DFT results

Task: estimate the PBEsol result for a neutral polonium-site vacancy (V(Po)) in antifluorite K₂Po (24-atom cell, Po-rich).
Answer: E_f 3.10 eV